Computed values

LAK on r²SCAN geometries run on a-In-Ga-O (cation ratio In:Ga = 1:5), O atom (bonded to 3 Ga; 2.60 Å from the defect) at interstitial H (charge +1; as a hydroxyl; nearest metals Ga at 2.3 Å, In at 2.6 Å, Ga at 2.7 Å, In at 2.9 Å and In at 2.9 Å) (remark: such values missed their lab check; a learned potential made the glass) finished: quadrupole coupling C_Q of ¹⁷O = 5.36 MHz
HSE06 on r²SCAN geometries run on a-In-Ga-O (cation ratio In:Ga = 3:1), O atom (bonded to 4 In; 3.94 Å from the defect) at an O vacancy holding two H (charge +2; as one H on metal and a hydroxyl; the missing O was bonded to 3 In and 1 Ga; nearest metals Ga at 2.0 Å, In at 2.1 Å, In at 2.2 Å, In at 2.4 Å and In at 3.6 Å) (remark: such values missed their lab check; a learned potential made the glass) finished: quadrupole coupling C_Q of ¹⁷O = 3.23 MHz
LAK on r²SCAN geometries run on a-Ga-Zn-O (cation ratio Ga:Zn = 5:1), O atom (bonded to 3 Ga at 1.84 to 1.95 Å), pristine, quenched model 5 (remark: such values missed their lab check; a learned potential made the glass) finished: quadrupole coupling C_Q of ¹⁷O = 5.70 MHz
HSE06 on r²SCAN geometries run on a-In-Ga-O (cation ratio In:Ga = 1:2), O atom (bonded to 1 In and 2 Ga; 2.91 Å from the defect) at interstitial H (charge -1; as H on metal; nearest metals In at 1.7 Å, In at 2.3 Å, Ga at 3.0 Å, In at 3.1 Å and Ga at 3.1 Å) (remark: such values missed their lab check; a learned potential made the glass; usually not the lowest form at this charge) finished: quadrupole coupling C_Q of ¹⁷O = 4.61 MHz